DFT results

B2 TiRu (space group Pm$\bar{3}$m, No. 221) was studied in v2-sregTM, where its density of states N(E) averaged over approximately E$_F$ ± 0.2 eV equals 0.244 states/eV per atom and its ⟨v$_F$⟩ equals 7.353 10⁵ m/s.
Within vdW-DF3-opt2, SrPdP (space group P63/mmc) is found to have a density of states N(E) averaged over approximately E$_F$ ± 0.2 eV of 0.653 states/eV per atom.
tetragonal Cu$_3$AlS$_4$ (space group I$\bar{4}$2m, No. 121) was studied in LDA, where its density of states N(E) averaged over approximately E$_F$ ± 0.2 eV equals 0.687 states/eV per atom.
MoVN (space group P3m1) was studied in r2SCAN+SOC, where its density of states N(E) averaged over approximately E$_F$ ± 0.2 eV equals 0.699 states/eV per atom and its ⟨v$_F$⟩ equals 4.729 10⁵ m/s.
Within LDA (VWN), tetragonal NiAg$_2$Si (space group I4/mmm, No. 139) is found to have a density of states N(E) averaged over approximately E$_F$ ± 0.2 eV of 0.440 states/eV per atom and a ⟨v$_F$⟩ of 6.361 10⁵ m/s.
cubic perovskite BaMoO$_3$ (space group Pm$\bar{3}$m, No. 221) was studied in HSE12s+SOC, where its density of states N(E) averaged over approximately E$_F$ ± 0.2 eV equals 0.327 states/eV per atom.
orthorhombic HfWSi (space group Ima2, No. 46) was studied in r2SCAN, where its density of states N(E) averaged over approximately E$_F$ ± 0.2 eV equals 0.476 states/eV per atom, its unscreened plasma energy averaged over polarisation directions equals 2.799 eV and its ρ × λ (directional average) equals 23.29 10⁻¹⁶ Ω m².
BaMoBiO6 (space group P312) (on the lattice of BaMoSbO6) was studied in r2SCAN, where its density of states N(E) averaged over approximately E$_F$ ± 0.2 eV equals 0.298 states/eV per atom.
Within PBEsol, tetragonal ZrRh$_2$Pd (space group P4/mmm, No. 123) is found to have a density of states N(E) averaged over approximately E$_F$ ± 0.2 eV of 0.930 states/eV per atom, a ⟨v$_F$⟩ of 3.770 10⁵ m/s, a Hill shear modulus of 111.6 GPa, a VRH-averaged elastic modulus E of 287.0 GPa, an elastic stiffness coefficient c$_{11}$ of 333.5 GPa and an elastic stiffness coefficient c$_{12}$ of 162.3 GPa.
orthorhombic TaCu (space group Pnma, No. 62) (keeping the TaIr lattice) was studied in LDA, where its density of states N(E) averaged over approximately E$_F$ ± 0.2 eV equals 0.930 states/eV per atom.
Within r2SCAN, trigonal ordered Ba$_{0.5}$Sr$_{0.5}$CuSi (space group P$\bar{3}$m1, No. 164) is found to have a density of states N(E) averaged over approximately E$_F$ ± 0.2 eV of 0.654 states/eV per atom, an unscreened plasma energy averaged over polarisation directions of 4.700 eV, an unscreened plasma energy in the basal plane of 5.676 eV, a c-axis Drude plasma frequency of 1.349 eV, a ρ × λ (directional average) of 12.90 10⁻¹⁶ Ω m² and a (ρλ)_ab of 9.157 10⁻¹⁶ Ω m².
hexagonal SrPt$_3$Al$_2$ (space group P6/mmm, No. 191) (keeping the LaPt$_3$Al$_2$ lattice) was studied in WC, where its density of states N(E) averaged over approximately E$_F$ ± 0.2 eV equals 0.280 states/eV per atom.
Within LDA, L12 NbRu$_3$ is found to have a density of states N(E) averaged over approximately E$_F$ ± 0.2 eV of 1.120 states/eV per atom and a ⟨v$_F$⟩ of 4.880 10⁵ m/s.
Within HSE06, Hf2V2W3 (space group R-3m) (on the lattice of Ti2V2W3) is found to have a density of states N(E) averaged over approximately E$_F$ ± 0.2 eV of 0.716 states/eV per atom.
Within r2SCAN+D3(BJ)+SOC, rhombohedral CaZnAl$_2$ (space group R$\bar{3}$m, No. 166) is found to have a density of states N(E) averaged over approximately E$_F$ ± 0.2 eV of 0.379 states/eV per atom and a ⟨v$_F$⟩ of 6.807 10⁵ m/s.
Within TM, hexagonal MgTi (space group P$\bar{6}$m2, No. 187) is found to have a density of states N(E) averaged over approximately E$_F$ ± 0.2 eV of 0.758 states/eV per atom.
Within optB86b-vdW, tetragonal Ca$_2$CdNSb (space group P4/mmm, No. 123) (keeping the Ca$_2$ZnNSb lattice) is found to have a density of states N(E) averaged over approximately E$_F$ ± 0.2 eV of 0.058 states/eV per atom.
orthorhombic NbSi (space group Pnma, No. 62) was studied in PBEsol, where its density of states N(E) averaged over approximately E$_F$ ± 0.2 eV equals 0.558 states/eV per atom.
hexagonal TiPtAl (space group P6$_3$/mmc, No. 194) was studied in LDA, where its density of states N(E) averaged over approximately E$_F$ ± 0.2 eV equals 0.730 states/eV per atom.
tetragonal ZrSb$_2$ (space group I4/mcm, No. 140) was studied in vdW-DF-C09, where its density of states N(E) averaged over approximately E$_F$ ± 0.2 eV equals 0.194 states/eV per atom.
Within HSE06, Ti2TaC2 (space group C2/c) is found to have a density of states N(E) averaged over approximately E$_F$ ± 0.2 eV of 0.318 states/eV per atom.
monoclinic FrAgF$_5$ (space group C2/m, No. 12) (biaxially strained by +2% in the (010) plane, cell otherwise fixed) was studied in HSE06, where its density of states N(E) averaged over approximately E$_F$ ± 0.2 eV equals 0.061 states/eV per atom.
trigonal Sn$_3$SSe$_3$Te$_2$ (space group P3m1, No. 156) was studied in r2SCAN+D3(BJ), where its density of states N(E) averaged over approximately E$_F$ ± 0.2 eV equals 0.198 states/eV per atom.
hexagonal Ti$_4$GaSiC$_2$ (space group P$\bar{6}$m2, No. 187) was studied in LDA, where its density of states N(E) averaged over approximately E$_F$ ± 0.2 eV equals 0.347 states/eV per atom.